{"formula": "Ni2PtAuBi6", "sg": "Pm", "xc": "LDA", "remark": "doubtful: it includes the strain energy of another functional's geometry", "mixing enthalpy with respect to P21/m NiAuBi3 and P21/m NiPtBi3 [meV atom⁻¹]": -3.806}